{"formula": "Mn2Fe2Co", "sg": "R-3m, #166", "xc": "DFT (r2SCAN)", "lowest optical-branch frequency at the BZ center (negative for an imaginary mode) [1/cm]": 99.41}
{"formula": "Cr2AgS4", "sg": "C2/m, #12", "xc": "DFT-PBEsol", "lowest optical-branch frequency at the BZ center (negative for an imaginary mode) [1/cm]": 61.78}
{"formula": "LaTlSeTe", "sg": "R3m, #160", "xc": "PET-MAD-S 1.6 (machine-learned potential)", "lowest optical-branch frequency at the BZ center (negative for an imaginary mode) [1/cm]": 35.80}
{"formula": "MgLaPt4Al2", "sg": "R-3m, #166", "xc": "PET-OMAD-S (machine-learned potential)", "lowest optical-branch frequency at the BZ center (negative for an imaginary mode) [1/cm]": 57.82}
{"formula": "CrIr4", "sg": "I4/m, #87", "xc": "DFT-PBEsol", "lowest optical-branch frequency at the BZ center (negative for an imaginary mode) [1/cm]": 122.3}
{"formula": "La5PAs4", "sg": "Immm", "xc": "DFT (r2SCAN)", "lowest optical-branch frequency at the BZ center (negative for an imaginary mode) [1/cm]": 66.82}
{"formula": "RuRhPt2Al4", "sg": "P4mm", "xc": "DFT-PBEsol", "lowest optical-branch frequency at the BZ center (negative for an imaginary mode) [1/cm]": 73.86}
{"formula": "Pd4AuZn5", "sg": "P4/mmm, #123", "xc": "DFT-PBEsol", "lowest optical-branch frequency at the BZ center (negative for an imaginary mode) [1/cm]": 45.77}
{"formula": "MnFe2Ni", "sg": "P3m1, #156", "xc": "MACE-MPA-0 (machine-learned potential)", "lowest optical-branch frequency at the BZ center (negative for an imaginary mode) [1/cm]": 79.98}
{"formula": "SrIn2P2", "sg": "R-3m, #166", "xc": "PET-OMAD-S (machine-learned potential)", "lowest optical-branch frequency at the BZ center (negative for an imaginary mode) [1/cm]": 65.44}
{"formula": "YNi2Sb2", "sg": "P4/nmm, #129", "xc": "DFT-PBEsol", "lowest optical-branch frequency at the BZ center (negative for an imaginary mode) [1/cm]": -27.82}
{"formula": "Zr2MoAu", "sg": "P4/mmm, #123", "xc": "PET-OMAD-S (machine-learned potential)", "lowest optical-branch frequency at the BZ center (negative for an imaginary mode) [1/cm]": 104.4}